Computed values

DFT-PBE gives a free-standing 2D crystal of InB₂N₃ (in-plane uniaxial ε = +3%, ⊥ shortest lattice translation, other dimensions kept constant) an E_strained − E_unstrained of 17.49 meV atom⁻¹ and an in-plane uniaxial stress (+ tensile, − compressive) of 5.413 N/m. PET-OMat-S (machine-learned potential) predicts that a sheet of MoS2 (-2% biaxial strain in its plane) has an E_strained − E_unstrained of 8.656 meV atom⁻¹ and an average in-plane stress (tensile positive) of -2.343 N/m. DFT-PBEsol predicts that Ga2AlAs2Sb (P3m1) (+1% uniaxial strain along [11-20]) has an E_strained − E_unstrained of 0.623 meV atom⁻¹ and an axial stress under uniaxial loading (tensile positive) of 0.877 GPa. PET-OMAD-S (machine-learned potential) predicts that layered lithium cobalt oxide (R3̄m, no. 166) (uniaxially strained by +1% along [0001]) has an E_strained − E_unstrained of 0.522 meV atom⁻¹ and an axial stress under uniaxial loading (tensile positive) of 2.158 GPa. DFT-PBEsol gives GeSiCSn (Pmn21) (-3% uniaxial strain along [100]) (remark: doubtful) an E_strained − E_unstrained of 10.82 meV atom⁻¹. DFT-r2SCAN gives Y3TiO6 (P-62m) (+2.25% biaxial strain in the (0001) plane) (remark: doubtful) an E_strained − E_unstrained of 7.671 meV atom⁻¹. GFN1-xTB (tight binding) gives In2Al3P5 (Imm2) (+1% biaxial strain in the (100) plane) an E_strained − E_unstrained of 1.888 meV atom⁻¹ and a mean in-plane stress (negative in compression) of 1.288 GPa. DFT-PBEsol gives a sheet of ZnO (+3% biaxial strain in its plane) an E_strained − E_unstrained of 35.20 meV atom⁻¹ and an average in-plane stress (tensile positive) of 4.761 N/m. DFT-PBEsol predicts that InGaN2 (R3m) (+0.75% biaxial strain in the (0001) plane) has an E_strained − E_unstrained of 1.348 meV atom⁻¹ and a mean in-plane stress (negative in compression) of 2.280 GPa. RPBE predicts that Mg4TeSe3 (R3m) (-3% biaxial strain in the (0001) plane) has an E_strained − E_unstrained of 13.06 meV atom⁻¹ and a mean in-plane stress (negative in compression) of -2.414 GPa. SevenNet-0 (machine-learned potential) gives Ti₂InN (P6₃/mmc, no. 194) (uniaxially strained by -1.5% along [112̄0]) an E_strained − E_unstrained of 1.281 meV atom⁻¹ and an axial stress under uniaxial loading (tensile positive) of -1.886 GPa. DFT-PBE gives In₂Ga₄As₅Sb (P3m1, no. 156) (uniaxially strained by -1% along [112̄0]) an E_strained − E_unstrained of 0.649 meV atom⁻¹ and an axial stress under uniaxial loading (tensile positive) of -0.794 GPa. PET-OMat-S (machine-learned potential) gives Fe3Co5B4 (Amm2) (+1% uniaxial strain along [010]) an E_strained − E_unstrained of 0.706 meV atom⁻¹ and an axial stress under uniaxial loading (tensile positive) of 2.603 GPa. DFT-PBEsol predicts that CuPt-type In₀.₅Ga₀.₅As ((0001) plane strained biaxially by +2.4%, remaining dimensions unchanged) has an E_strained − E_unstrained of 12.29 meV atom⁻¹ and a mean in-plane stress (negative in compression) of 3.179 GPa. optB88-vdW gives Li2W2O7 (P-1) (-2% biaxial strain in the (001) plane) an E_strained − E_unstrained of 3.547 meV atom⁻¹ and a mean in-plane stress (negative in compression) of -2.263 GPa. PET-OMat-S (machine-learned potential) predicts that Ga4AlP4As (Imm2) (+1.6% biaxial strain in the (001) plane) has an E_strained − E_unstrained of 4.060 meV atom⁻¹ and a mean in-plane stress (negative in compression) of 1.858 GPa. PBEsol+D3 predicts that Ga₄N₂PAs (I4̄2m, no. 121) ((110) plane strained biaxially by +3%) has an E_strained − E_unstrained of 18.75 meV atom⁻¹ and a mean in-plane stress (negative in compression) of 6.165 GPa. PET-OMAD-S (machine-learned potential) gives IGZO (InGaZnO₄) (R3m, no. 160) ((0001) plane strained biaxially by +1.5%, remaining dimensions unchanged) an E_strained − E_unstrained of 5.930 meV atom⁻¹ and a mean in-plane stress (negative in compression) of 5.256 GPa. SevenNet-0 (machine-learned potential) gives MgFeCr4O8 (Imm2) (+1.5% uniaxial strain along [100], other dimensions held) (remark: doubtful) an E_strained − E_unstrained of 1.625 meV atom⁻¹ and an axial stress under uniaxial loading (tensile positive) of 3.166 GPa. PET-OMat-S+D3(BJ) (machine-learned potential) gives ordered GaTe₀.₂₅Se₀.₇₅ (P3m1, no. 156) ((0001) plane strained biaxially by +1.6%) an E_strained − E_unstrained of 3.952 meV atom⁻¹ and a mean in-plane stress (negative in compression) of 1.505 GPa. PET-MAD-S 1.6 (machine-learned potential) gives W2MoO9 (Cmmm) (-1% biaxial strain in the (001) plane) an E_strained − E_unstrained of 4.406 meV atom⁻¹ and a mean in-plane stress (negative in compression) of -4.989 GPa. PET-OMat-S+D3(BJ) (machine-learned potential) gives quartz (silica) (P3₁21, no. 152) ((0001) plane strained biaxially by +1%) an E_strained − E_unstrained of 0.721 meV atom⁻¹ and a mean in-plane stress (negative in compression) of 0.909 GPa. PET-OMat-S+D3(BJ) (machine-learned potential) gives ordered GeS₀.₂₅Se₁.₇₅ (C2, no. 5) ((010) plane strained biaxially by +1%) (remark: doubtful: it relaxed to a cell whose proportions differ from the given one's by over 8%) an E_strained − E_unstrained of 0.890 meV atom⁻¹ and a mean in-plane stress (negative in compression) of 0.539 GPa. CHGNet 0.3.0+D3(BJ) (machine-learned potential) gives Sn2GeSe6 (C2/m) (+1.2% biaxial strain in the (001) plane) an E_strained − E_unstrained of 0.869 meV atom⁻¹ and a mean in-plane stress (negative in compression) of 0.498 GPa.